Calculations on Ti2Rh in I4/mmm, #139 (-2% [001] uniaxial strain) with revTPSS yield a calculated band gap of 0.00 eV. In the lab, unstrained Ti2Rh (phase not stated) shows a band gap of 0 eV (a metal, no gap).
With DFT-LDA, we obtain for Cs2PoBrCl5 in I4mm, #107 (+2% biaxial strain parallel to (100)) a volume of 31.1 Å³/atom.
With SCAN+rVV10, we obtain for BGaAlP3 in P3m1 a volume of 17.3 Å³/atom.
With MN12-L, we obtain for Sr2GaGe in Amm2, #38 (at the lattice parameters of Ca2GaGe) a calculated band gap of 0.00 eV.
Calculations on SrPtSi3 in I4mm, #107 with PET-OMAD-S (machine-learned potential) yield a shear modulus (Hill average) of 48.36 GPa, a Young's modulus (Hill average) of 124.8 GPa, an elastic constant C11 of 148.4 GPa, an elastic constant C12 of 66.06 GPa, an elastic constant C13 of 75.14 GPa and an elastic constant C33 of 166.7 GPa.
Calculations on CrSi2-type tantalum digermanide (P = 5 GPa) with PET-OMAD-S (machine-learned potential) yield a lowest optical phonon at the zone centre (negative if imaginary) of 101.2 cm⁻¹.
Calculations on Ga3P2As in I-4m2 (on the lattice of Al3P2As) with HSE06 hybrid DFT yield a calculated smallest direct gap of 2.166 eV.
Calculations on ordered InAs0.2Sb0.8 in I-4m2, #119 with r2SCAN meta-GGA yield a lattice constant a of 4.578 Å, a lattice constant c of 32.28 Å, a density of 5.578 g/cm³ and a mean distance to the nearest neighbour of 2.789 Å.